* Cl12ReTe2 (P-1, no. 2), -1.2% strain applied along the [001] axis: DFT (LDA) net magnetization 0.20 μB per atom
* Mn3Pt12Cu (P4/mmm): rev-vdW-DF2 net magnetization 0.79 μB per atom
* As3Co4Eu (P4/mmm, no. 123): DFT-r2SCAN net magnetization 0.88 μB per atom
* PdNiF6 (R-3), spins parallel: DFT-r2SCAN net magnetization 0.25 μB per atom; vs observed: PdNiF6 (LiSbF6 type, R-3): saturation moment per atom 0.177 μB (4.2 K, magnetization vs 1/H)